Q: What does r²SCAN give for PtFe (space group Pm-3m) (remark: not the ground state)?
A: The electronic density of states near the Fermi level (within about 0.2 eV) is 1.053 states/eV per atom, the average band velocity magnitude at EF is 3.724 10⁵ m/s, the degree of spin polarisation around EF is -74.82 % and the largest atomic spin magnetic moment is 3.186 Bohr magnetons.
When PtFe (CuAuI type, P4/mmm) is measured, the ordered moment is 2.8 μB (for Fe, 300 K, atomically ordered).

Task: estimate the PBE+U result for V3La4MgO12 (space group P-1).
Answer: a-axis length 5.579 Å, b lattice parameter 5.627 Å and unit cell dimension c 7.979 Å

Q: What does AM05 give for Ni3Pd (space group P4/mmm)?
A: The electronic density of states near the Fermi level (within about 0.2 eV) is 1.817 states/eV per atom, the degree of spin polarisation around EF is -78.37 % and the largest atomic spin magnetic moment is 0.709 Bohr magnetons.

Q: What does PBEsol give for Ni2PdPt3Fe2 (space group Pmm2) (under uniaxial strain of -2.4% in the [001] direction, other dimensions fixed)?
A: The net magnetization is 1.12 Bohr magnetons per atom.

Task: estimate the PBE result for Y2GeSnO7 (space group Cm).
Answer: Debye temperature (elastic) 382.7 K

Task: estimate the PBEsol result for Ca2PbSnO6 (space group P4/mmm) (remark: doubtful).
Answer: electronic density of states near the Fermi level (within about 0.2 eV) 0.016 states/eV per atom

Q: What does SevenNet-l3i5 (machine-learned potential) give for RuFeS4 (space group P2/m) (+1% biaxial strain in the (010) plane)?
A: The strain energy is 2.141 meV/atom and the ⟨σ∥⟩ (tension positive) is 2.301 GPa.

Q: What does r²SCAN give for HfZnF6 (space group Fm-3m) (remark: doubtful)?
A: The directionally averaged hole effective mass (harmonic mean) is 1.245 m_0.

Task: estimate the PBEsol result for Sn3Ge3Se3TeS2 (space group Amm2).
Answer: mean atomic volume 24.1 Å³ per atom

Task: estimate the r2SCAN+rVV10 result for PtP2 (space group P-3m1) (remark: doubtful).
Answer: average band velocity magnitude at EF 9.832 10⁵ m/s

Task: estimate the LAK result for TiLaSi (space group I41md) (remark: doubtful: it includes the strain energy of another functional's geometry).
Answer: formation energy -0.21 eV/atom

Q: What does LAK give for Si3C2Sn (space group P3m1)?
A: The theoretical band gap is 0.00 eV.

Task: estimate the PBEsol result for MoCrC2 (space group P4/mmm).
Answer: C12 245.5 GPa, C13 134.7 GPa, C33 717.4 GPa, C44 116.2 GPa and largest atomic spin magnetic moment 1.749 Bohr magnetons

Q: What does PBEsol give for a sheet of Sb4S3SeTe2 (uniaxial strain εyy = -1.2%, y in-plane and ⊥ shortest lattice vector)?
A: The theoretical band gap is 0.66 eV.

Task: estimate the SevenNet-l3i5 (machine-learned potential) result for ZnHgCd2Te4 (space group P3m1) (ordered, space group P3m1, 40% unlike pairs).
Answer: mean atomic volume 34.9 Å³ per atom

Task: estimate the PET-OMat-S (machine-learned potential) result for Ni5PtFe2 (space group Pmmm) (ε_biax = -3.6% in the (100) plane, all other strains zero).
Answer: strain energy 32.35 meV/atom and ⟨σ∥⟩ (tension positive) -15.08 GPa